DFT results

GaAlSb2 (space group Pmm2)
functional: DFT-r2SCAN
cell volume per atom: 29 Å³/atom

YInSe2 (space group R3m)
functional: PET-OMat-S (machine-learned potential)
frequency of the lowest Γ-point optical mode (negative values denote imaginary frequencies): 42.98 1/cm

AgInTe2 (space group I-42d), -2.4% biaxial strain in the (100) plane
functional: M11
calculated VBM–CBM gap: 5.1 eV
expt.: unstrained AgInTe2 (I-42d): band gap = 1.0 eV

Nb5Mo3 (space group Cmmm)
functional: SevenNet-0 (machine-learned potential)
K0: 200 GPa

Sn2TiS2Se4 (space group P-3m1), +3% biaxial strain in the (0001) plane
functional: HSE06+D3(BJ)
cell volume per atom: 23 Å³/atom

AgPtCuAl (space group Pmmm)
functional: DFT-r2SCAN
remark: without LO-TO splitting
ω_max(Γ): 246 1/cm

CaZrP2O8 (space group P-3m1)
functional: DFT (LDA)
remark: without LO-TO splitting
ω_max(Γ): 1212 1/cm

ScRhAu2 (space group P4/mmm), +1.5% uniaxial strain along [110]
functional: AM05
N(E) within ~0.2 eV of EF: 0.147 states/eV per atom
strain-induced change in total energy: 1.548 meV per atom
tension-positive uniaxial stress: 2.093 GPa

Ir2PtNi (space group I-4m2), +1.5% biaxial strain in the (001) plane, other dimensions held
functional: AM05
N(E) within ~0.2 eV of EF: 1.214 states/eV per atom
average vF: 3.285 10⁵ m/s
strain-induced change in total energy: 12.96 meV per atom
mean in-plane stress (negative in compression): 10.19 GPa

PbSnSSe (space group R3m), +0.8% biaxial strain in the (0001) plane
functional: DFT-r2SCAN
unit cell dimension a: 4.270 Å
lattice parameter c: 41.27 Å
theoretical density: 6.680 g/cm³
average nearest-neighbor distance: 2.982 Å
shortest center-to-vertex distance in the Se coordination polyhedron: 3.004 Å
longest Se–neighbour distance in the first coordination sphere: 3.067 Å

CaLaAuCu (space group P3m1)
functional: PET-OMat-S (machine-learned potential)
frequency of the lowest Γ-point optical mode (negative values denote imaginary frequencies): 55.20 1/cm

BeAu2SiTe4 (space group I-4), on the lattice of BeAg2SiTe4
functional: DFT-HSE06
calculated VBM–CBM gap: 0.9 eV

Pd7Cd (space group Fm-3m), +1.2% uniaxial strain along [110]
functional: r2SCAN+D3(BJ)
N(E) within ~0.2 eV of EF: 1.331 states/eV per atom
strain-induced change in total energy: 0.897 meV per atom
tension-positive uniaxial stress: 1.515 GPa

CaHg (space group Cmcm), on the lattice of CaZn
functional: AM05
calculated VBM–CBM gap: 0.0 eV
expt.: unstrained CaHg (B2 (CsCl type), Pm-3m): band gap = 0 eV (a metal, no gap)

PbSiS2Se2 (space group C2)
functional: DFT-r2SCAN
hole effective mass mh* harmonically averaged over directions: 0.601 m_0

W3Te5O (space group Cm)
functional: DFT-r2SCAN
remark: doubtful: it includes the strain energy of another functional's geometry
E_f: -0.3 eV per atom